Simulation summary

DFT-PBEsol run on Ti2CuAl5 [Cmmm] finished: θD^el = 621.5 K
DFT-PBEsol run on Hg1 Li2 S2 Se2 Si1 [Fmm2] finished: θD^el = 228.0 K
DFT-PBEsol run on BaCuTe2 [I-4m2] finished: θD^el = 198.6 K
DFT-PBEsol run on C3 Si2 Zr1 [Imm2] finished: θD^el = 542.7 K
DFT-HSE06 run on Al3 Nb2 Pt1 [Cmmm] finished: θD^el = 427.1 K
DFT-r2SCAN run on B1 Cu1 Pt2 [P-3m1] finished: θD^el = 237.5 K
DFT-HSE06 run on Ta5Cu [Cmmm] finished: θD^el = 267.0 K
MACE-MPA-0 (machine-learned potential) run on Ni2 Pd7 [Fmmm] finished: θD^el = 315.1 K